Calculated properties

| crystal | case | method | remark | result |
|---|---|---|---|---|
| near-interface As_Ga in the Al2O3/As-terminated GaAs(001) system | 8.1 Å into the GaAs from interface 2, lower As-terminated (001) GaAs surface against Al2O3, 4 As nearest neighbours | r2SCAN | one site in one model; shallow levels aren't counted | equilibrium charge state with EF = E_VBM of GaAs 2 e; q(EF = E_CBM), GaAs 0.00 e |
| aqueous cleavage of the Si-O bond of Si(OH)2-O in the ring Si(OH)2O(SiH2O) (a cluster model of strained SiO2) by HF2⁻ with NH4⁺ | 3 additional explicit water molecules, 1 M preassociated etchant, associative pathway | ωB97M-V/C-PCM//B3LYP-D4 | this method missed its lab check; the change with temperature is unreliable | log10 of the per-bond transition state theory rate in s⁻¹ at 80 °C with 1 M preformed etchant complex 7.4 |
| m-HfO2 | defect pair of Sc at the Hf position and W at the Hf position, global-minimum configuration found for each charge state | HSE06 | not checked against measurements | relaxation volume ΔV_rel of the 0 charge state -4.7 Å^3 |
| rearranged configuration of F- and NH-bearing amorphous Si3N4 | one impact of a neutral 50 eV Ar atom, incident at 75° from the normal, on a line that passes 1.95 Å from F 0.4 Å below the top and 1.99 Å from H 0.7 Å above the top, slab at 0 K, depths below the host's highest atom, negative above it | r2SCAN molecular dynamics | one trajectory, not a mean; a learned potential made the glass | kinetic energy of the substrate at t = 25.9 fs 0.00 eV; kinetic energy of the substrate at t = 30.1 fs 0.00 eV; kinetic energy of the substrate at t = 55.5 fs 0.38 eV; kinetic energy of the substrate at t = 76.8 fs 2.21 eV; kinetic energy of the substrate at t = 100.2 fs 4.04 eV; kinetic energy of the substrate at t = 127.9 fs 2.36 eV |